DFT results

We ran r²SCAN+SOC on Cu3Au-type Cu3Pt (+1.5% uniaxial deformation along [110]) (remark: doubtful) and found that its mean Fermi velocity is 5.178 10⁵ m/s.
We ran Stillinger-Weber (force field) on Zn3Hg2S2Te3 (R3m) (+1.5% uniaxial deformation along [1-100]) and found that its energy relative to the unstrained cell is 1.153 meV/atom and its uniaxial stress, positive in tension is 0.918 GPa.
When Be2Zn3SSe4 (R3m) is calculated with MACE-MPA-0 (machine-learned potential), the shear modulus (Hill average) is 30.75 GPa, the Young's modulus (Hill average) is 79.66 GPa, the elastic constant C11 is 107.2 GPa, the elastic constant C12 is 46.56 GPa, the elastic constant C13 is 35.11 GPa and the elastic constant C33 is 136.9 GPa.
When IrRh2Fe3Cu2 (Fmmm) is calculated with DFT (LDA), the calculated band gap is 0.00 eV.
We ran r²SCAN+D3(BJ) on V2PtSe6 (C2/m) (ferromagnetic configuration) and found that its density of states within about 0.4 eV of the Fermi level is 0.402 states/eV per atom, its spin polarisation near the Fermi level is 56.88 % and its largest spin moment on one atom is 1.398 μB.
We ran r²SCAN+D3(BJ) on CTe2 (Cmce) (at 3 GPa) and found that its longest distance from C to its first shell of neighbours is 1.913 Å and its change in volume is -21.78 %.
When Sn3Ag2Ba (P6/mmm) is calculated with r²SCAN+SOC, the density of states within about 0.2 eV of the Fermi level is 0.400 states/eV per atom.
When ZnLaCsF6 (P312) is calculated with DFT (PBEsol), the density is 3.932 g/cm³, the mean distance to the nearest neighbour is 2.188 Å, the lattice constant a is 5.922 Å, the lattice constant c is 6.273 Å and the mean distance from the La site to its 6 nearest neighbours is 2.321 Å.
We ran DFT (LDA) on PdK2O2 (Cmc21) and found that its electron effective mass is 1.96 m_e.
When C12H16Cl2AgN4O2 (P-1) is calculated with DFT (r2SCAN) (remark: doubtful: it includes the strain energy of another functional's geometry), the formation energy is -0.21 eV/atom.
We ran AM05 on Ga4In3Sb3As4 (R3m) (at 6 GPa) and found that its calculated band gap is 0.00 eV.
When SnS2O8 (C2/m) (at 3 GPa) is calculated with r²SCAN+rVV10, the lattice constant a is 9.412 Å, the lattice constant b is 5.837 Å, the lattice constant c is 4.729 Å, the density is 4.065 g/cm³, the mean distance to the nearest neighbour is 1.524 Å and the shortest distance from O to its first shell of neighbours is 1.416 Å.
We ran DFT (PBEsol) on CrHf4N4 (I4/m) (cell parameters taken from Hf4TiN4) and found that its density of states within about 0.2 eV of the Fermi level is 0.286 states/eV per atom, its spin polarisation near the Fermi level is -38.39 % and its largest spin moment on one atom is 0.368 μB.
We ran r²SCAN+D3(BJ) on β-oxygen (R-3m) (+2% (0001) biaxial strain) (remark: doubtful) and found that its hole mass (harmonic mean over directions) is 4.935 m_e.
We ran hybrid DFT (HSE06) on Ca2Ag2AlSn3 (Cm) (at 0.5 GPa) and found that its calculated band gap is 0.00 eV.
When FeMo3 (Pm-3n) is calculated with hybrid DFT (HSE06) (remark: without LO-TO splitting), the highest zone-center phonon is 273 cm-1.
When Ir2TiSc (P4/mmm) is calculated with PET-OMat-S (machine-learned potential), the shear modulus (Hill average) is 75.75 GPa, the Young's modulus (Hill average) is 199.0 GPa, the elastic constant C11 is 295.4 GPa, the elastic constant C12 is 99.37 GPa, the elastic constant C13 is 130.3 GPa and the elastic constant C33 is 288.6 GPa.
We ran DFT (r2SCAN) on zirconium germanate (ZrGeO4) (Cmmm) and found that its hole mass (harmonic mean over directions) is 1.726 m_e.
We ran Stillinger-Weber (force field) on Hg3S2Te (P63mc) and found that its lowest optical phonon at the zone centre (negative if imaginary) is 21.51 cm⁻¹.
We ran hybrid DFT (HSE06) on Au2CuSnTe4 (I-42m) and found that its bulk modulus is 53 GPa.
We ran vdW-DF-cx on Al2Cu3Ni2Nb (P3m1) and found that its calculated band gap is 0.00 eV.
We ran HSE12s+SOC on Os3W (Pmmn) and found that its calculated band gap is 0.00 eV.
When Au3Pd3V2 (Fmmm) is calculated with DFT (r2SCAN), the spin polarisation near the Fermi level is 84.84 %, the shear modulus (Hill average) is 43.23 GPa, the Young's modulus (Hill average) is 117.8 GPa, the largest spin moment on one atom is 2.417 μB, the Poisson's ratio (Hill average) is 0.363 and the longitudinal speed of sound in a polycrystal is 3.897 km/s.
We ran hybrid DFT (HSE06) on InCaI3 (Cmcm) and found that its calculated smallest direct gap is 3.682 eV.